Simulation summary

We ran HISS on a dangling bond of C3≡Si• type near the SiO2/4H-SiC(11-20) interface (0.8 Å into the 4H-SiC from interface 1) (remark: one site in one model; shallow levels aren't counted) and found that its equilibrium charge state for EF = E_VBM of 4H-SiC is 1 e and its defect charge state with the Fermi level at the conduction band edge of 4H-SiC is -1 e.